Calculated properties

ZrSiO4 (I41/amd, no. 141), defect pair of an oxygen-site vacancy and a hydrogen interstitial defect (V(O)–H(i)), charge 0, spin 1/2, about Cs symmetry, nucleus: O with 1 Si at 1.63 Å and 2 Zr at 2.09 to 2.27 Å, 5.83 Å from the atom with the most spin
functional: r2SCAN on HSE06 geometries
remark: this charge is never the stable one
¹⁷O quadrupole coupling constant: -2.76 MHz
N↑ − N↓ in the atom's Voronoi cell: 0.009 electrons